Calculations on Mg3Zr2TiPd6 [Immm] with EAM (force field) yield a Hill shear modulus of 33.16 GPa, a Young's modulus (Voigt–Reuss–Hill average) of 92.16 GPa, a Γ-point frequency of the computational cell's topmost phonon branch of 319.1 cm^-1, a ΔE_mix vs. Fm-3m MgZrPd2 and Fm-3m MgTiPd2 of -9.115 meV/atom, a Poisson's ratio (Hill) of 0.390 and a longitudinal sound speed in the polycrystalline material of 5.019 km/s. With rev-vdW-DF2, we obtain for SrSb3 [C2/m] (remark: doubtful: it includes the strain energy of another functional's geometry) a formation energy from the elements of -0.43 eV per atom.